First-principles data

Crystal; Symmetry; Case; Method; Remark; Result
zinc-blende GaAs; F-43m; Ga on As's site next to N on As's site, charge -2, Cs symmetry; r²SCAN; -; "N–Ga separation averaged over 3 neighbours of the defect's nitrogen atom (64-site supercell, single-k-point sampling) 2.062 Å; net μ_spin 0 μB"
otherwise H-covered 2×1 surface of 3C-SiC(001); -; reaction SiH2Cl2(g) → SiHCl2* + H* (dissociative adsorption) at the two atoms of one dimer (bare Si and bare Si), 1.52 nm² surface cell; r²SCAN+rVV10; "this method missed its lab check on barriers; a barrierless path may exist"; "activation barrier from the adsorbed state 0.13 eV; ΔE_TS with reactants at infinite separation as reference -0.40 eV; E_a,rev 2.74 eV; E_a,overall (largest energy increase from any state to a later one) 0.13 eV"
bare α-Al2O3(0001); -; "C atom (bonded to 3 H and N; one of 6 alike) of intact adsorbed Al(NMe2)3, coverage 0.73 per nm²"; PBEsol ΔSCF on r²SCAN+rVV10 geometries; "not checked against measurements; partly dissociated, with a bond stretched by over 18%"; shift in carbon 1s binding energy from that of C bonded to 3 H and N in vapor-phase tris(dimethylamino)aluminum (TDMAA) -0.45 eV
a free-standing (011) film of 3 cation layers cut from non-polar orthorhombic (Pbcn) HfO2; -; indexed on a 4.9 × 5.7 × 5.2 Å cell, bare; r²SCAN+rVV10; "this method missed its lab check; it may have no barrier to the lower form; only metastable"; "cation layer 1–2 spacing change vs. bulk (layer 1 on the higher-E_vac side) -10.2 %; cation layer 2–3 spacing change vs. bulk (layer 1 on the higher-E_vac side) -7.7 %"
rutile titania; -; substitutional Zn on the Ti site, charge -1, spin 1/2, about Cs symmetry, nucleus: Ti with 6 O at 1.85 to 2.09 Å, 2.09 Å from the atom with the most spin; PBEsol on HSE06 geometries; this charge is never the stable one; "⁴⁷Ti isotropic hyperfine coupling constant 2.00 MHz; dipolar hyperfine constant T for ⁴⁷Ti (A∥ = a_iso + 2T) -0.19 MHz; nuclear quadrupole coupling constant C_Q of ⁴⁷Ti -4.95 MHz; spin density integrated over the atom's Voronoi cell -0.023 electrons"
CH2C(O)CHCCH* → CH2C(O)CHCC* + H* on the Al-terminated NiAl(100) surface; -; -; RPBE//rev-vdW-DF2; -; activation barrier relative to the adsorbed reactant 1.36 eV
HfO2/SiO2 on Si0.75Ge0.25(001) strained to Si; -; "O atom (bonded to 2 Si at 1.66 Å with an angle of 162°; 3.0 Å from the defect's centre; 2.7 Å into the amorphous SiO2 from the SiO2/HfO2 interface nearest the channel's lower face) at a Si dangling bond (backed by two Ge and one Si) with added OH (charge 0; 0.3 Å into the amorphous SiO2 from the Si0.75Ge0.25/SiO2 interface at the channel's lower face) in a stack"; PBEsol ΔSCF on HSE06 geometries; "atoms' shifts narrowly missed their lab check; one small model of the interface; the alloy is an ordered stand-in"; "O 1s core-level shift (CLS) referenced to the same atom in the defect-free cell -0.17 eV; O 1s binding-energy shift excluding final-state screening, vs. the same atom with no defect -0.20 eV; O 1s chemical shift due to final-state effects, relative to the same atom in the defect-free system 0.03 eV"
luzonite-type Ga3AlAs4; -; substitutional Sb on the Ga site, chemically ordered alloy; DD-RSH-CAM; a charge may not be stable; lowest stable charge state -1 e
[Ce(C4H5O6)(H2O)6]²⁺(aq); -; "square antiprismatic, doublet, ligand bound by 1 alcohol OH and 1 carboxyl O, protonated at alcohol O, carboxyl O and coordinated alcohol O; ligand, in any protonation state: L-tartrate"; B3LYP-D4/C-PCM with no outer waters; -; highest harmonic vibrational frequency 3838 1/cm
reaction Rh(acac)3* → Rh(acac)2* + acac* on Rh(111) predosed with 3.2 C2H5 per nm²; -; 1.57 nm² cell, acac: acetylacetonate; optB88-vdW//rev-vdW-DF2; "the same calculation in rev-vdW-DF2 missed its lab check on clean surfaces' barriers; any barrier to entering the layer is left out; DFT didn't follow the whole path"; saddle-point energy with respect to the gaseous reactant -0.32 eV
N-vacancy–2H complex near the interface of a Si3N4 overlayer on the polar Al0.25Ga0.75N faces; -; depth 1.4 Å in Al0.25Ga0.75N from interface 1 between metal-polar (0001) Al0.25Ga0.75N and Si3N4; r²SCAN; "one site in one model; the passivant doesn't stay bonded at the defect; its depth differs with its charge; not checked against measurements"; "energy required to remove 2 H as free atoms, with the charge staying at +3 7.31 eV; energy required to remove 2 H as free atoms, with the charge staying at +2 5.72 eV; energy gained on binding 2 isolated hydrogen atoms, Fermi level at the VBM of Al0.25Ga0.75N 7.31 eV; energy released on binding 2 free H atoms, E_F at mid-gap of Al0.25Ga0.75N 4.58 eV"
amorphous Al2O3 film on a β-Ga2O3(-201) substrate; -; "interstitial H (charge +1; 4.5 Å into the amorphous Al2O3 from the interface; nearest its centre are H at 0.0 Å, O at 1.0 Å and O at 1.8 Å) in a stack"; PBEsol on HSE06 geometries; "atoms' shifts narrowly missed their lab check; one small model of the interface; the glass has partly ordered; includes a wider rearrangement of the stack"; "initial-state O 1s binding energy shift due to the defect, for a single atom 1.0 Å from the defect centre 0.97 eV; initial-state O 1s binding energy shift due to the defect, for a single atom 1.8 Å from the defect centre 0.27 eV; initial-state Al 2p binding energy shift due to the defect, for a single atom 2.3 Å from the defect centre 0.47 eV; initial-state Al 2p binding energy shift due to the defect, for a single atom 2.4 Å from the defect centre 0.39 eV; initial-state O 1s binding energy shift due to the defect, for a single atom 2.4 Å from the defect centre 0.05 eV; initial-state Al 2p binding energy shift due to the defect, for a single atom 2.6 Å from the defect centre 0.50 eV"
In-Ga-Zn oxide (amorphous, 4:1:1 metal atomic ratio); -; "O atom (bonded to 3 Ga; to 1 In and 3 Ga without the defect; 2.68 Å from the defect) at interstitial H (charge -1; as a hydroxyl; nearest metals In at 2.6 Å, In at 2.7 Å, In at 2.7 Å, In at 2.7 Å and In at 2.7 Å)"; HSE06 on r²SCAN geometries; "such values missed their lab check; a learned potential made the glass; the structure isn't a minimum in HSE06; it may ionize in a larger cell; metals trap two of the electrons, and in HSE06 such forms are almost never as stable as charge +1"; ¹⁷O quadrupole coupling constant (C_Q) 4.41 MHz
cleavage of the Sc-O bond in Sc(OH)2(H2O)-OSi(OH)3 (a model cluster for Sc silicate) by aqueous HF; -; pathway with the entering group first bound to the metal, at 1 M etchant with 3 more explicit waters; LC-ωPBE-D3(BJ)/SMD//B3LYP-D4; "this method missed its lab check; the change with temperature is unreliable; the metal has fewer neighbors than in many solids, so may react far more easily than its film; the metal may hold too few waters; ωB97M-V's barriers on metals are below measured ones; forms with a further bridge, which can be much lower, were left out"; log10 of the per-bond transition state theory rate in s⁻¹ at 80 °C in 1 M etchant 5.0
GaF3(01-12) with one added GaF3 unit; -; reaction GaI2* + F* + SiI4(g) → GaI3* + SiFI3(g) at the added Ga atom (originally bonded to 6 F), 2.01 nm² surface cell; RPBE//r²SCAN+rVV10; "not checked against measurements; a state may be metastable"; ligand-uptake reaction energy -0.63 eV
gas-phase reaction NiBr2 + SiH4 → NiHBr + SiH3Br; -; -; transition-state theory on CCSD(T)//PBE0-D3(BJ); "not checked against measurements; the saddle lies below the separated products; the program warned about an electronic state; a large T1 diagnostic; oxidative addition wasn't searched"; "log10(k′/s⁻¹), with k′ the pseudo-first-order rate constant at 100 Pa co-reactant and 200 °C -4.1; log10(k′/s⁻¹), with k′ the pseudo-first-order rate constant at 100 Pa co-reactant and 300 °C -2.6; log10(k′/s⁻¹), with k′ the pseudo-first-order rate constant at 100 Pa co-reactant and 400 °C -1.5"
Ru; P63/mmc; cleavage through a sheet of Ga on Ru sites in the (0001) plane, 3.95 Ga per nm² or 1 per 4 primitive cells of the plane, neutral cell, cut between atomic planes 2.13 Å apart; r²SCAN+rVV10 on r²SCAN geometries; "not checked against measurements; r2SCAN probably overstates the clean faces' magnetism"; "change in rigid work of separation per Ga atom relative to the pure crystal -1.49 eV; maximum traction under rigid separation (estimated at the r2SCAN peak-traction opening) 36.4 GPa; peak traction change Δσ_max/σ_max,0 relative to the pure crystal (estimated at the r²SCAN peak opening) -13.4 %"
m-zirconium dioxide; -; substitutional Ti on the Zr site neighboring substitutional La on the Zr site, charge 0, spin 1/2, about C1 symmetry, nucleus: La with 7 O at 2.24 to 2.50 Å, part of the defect, 4.49 Å from the atom with the most spin; DD-PBE0 on HSE06 geometries; "a lower, rearranged state exists; the isotropic part lacks core polarization"; "isotropic hyperfine constant a_iso of ¹³⁹La 53.7 MHz; axial component T of the ¹³⁹La A-tensor (A∥ = a_iso + 2T) 14.5 MHz"
bare hexagonal La2O3(0001); -; ordered monolayer of the amine C8H19N (R-NH2 → RNH2*, R = octyl), areal density 2.99 nm⁻², 2-molecule supercell; BEEF-vdW on rev-vdW-DF2 geometries; "this kind of calculation missed its lab check; such changes were mostly too negative"; coating-induced vacuum level shift without band bending -1.15 eV
the aqueous cleavage of the In-As bond of In(OH)2(H2O)-AsH2 (a cluster model of InAs) by water; -; 6 further explicit waters, in pure water, hydrolysis; ωB97M-V/SMD//B3LYP-D4; "this method missed its lab check; includes the metal's uptake of water; the metal may hold too few waters"; "relative electronic energy of the pre-reactive complex (separated reactants set to zero) -83.2 kJ mol⁻¹; electronic energy of the first transition state relative to the separated reactants (2 H transfers) 32.0 kJ/mol; electronic energy of the intermediate relative to the separated reactants (with the bond whole and no new group other than water on the metal) -28.3 kJ/mol; relative electronic energy of TS2 (In-As scission, separated reactants as zero) -23.7 kJ mol⁻¹; electronic energy of the product complex relative to the isolated reactants -33.4 kJ mol⁻¹"
W(110), with half a layer of O in threefold hollows (2×1); -; reaction InMe3 → InMe2* + Me* (dissociative adsorption), 1.13 nm² cell; rev-vdW-DF2//r²SCAN+rVV10; not checked against measurements; "reactant adsorption energy (negative if bound) -0.66 eV; energy of the product relative to the separated reactants -1.55 eV; ΔE_rxn from the separated reactants to the product, at the most favourable site found -1.98 eV"
clean Ir(111) surface; -; "Cl atom (in Cl3Mo; bonded to Mo, and to Ir of the surface; one of 2 alike) of the adsorbed product of the step MoCl4* → MoCl3* + Cl* (earlier: MoCl5 dissociates at its bond to Cl), coverage 0.98 × 10¹⁴ cm⁻²"; RPBE ΔSCF on r²SCAN+rVV10 geometries; "its lab check passed, but had no case like this; the product may have lower forms"; Cl 2p3/2 core-level binding energy (CLBE, Fermi-level reference, aligned to one measured peak) 198.46 eV
the first transition state in the aqueous cleavage of the Si-O bond of Si(OH)2-O in the ring Si(OH)2O(SiH2O)2 (a cluster model of strained SiO2) by H2PO4⁻; -; "3 further explicit waters, etchant at 1 mol/L, associative path; at this point: Si-O forms"; B3LYP-D4/C-PCM; -; "interatomic distance r(Si-O) for the bond to the departing group 1.648 Å; magnitude of the imaginary vibrational frequency 109 1/cm; d(Si–O) of the forming bond 2.299 Å; angle between the forming bond and the leaving-group bond 79 degrees"
bare InP(110); -; "etch step *In + *PH2 + HBr(g) → *In-Br + PH3(g) (HBr turning PH2 into PH3; once the site has reacted with 2 HBr), 1.47 nm² cell"; HSE06-D3(BJ)//r²SCAN+rVV10; "not checked against measurements; other bonds change too; the reference surface relaxed to a lower form"; best-site net reaction energy including product desorption, relative to the separated reactants -0.90 eV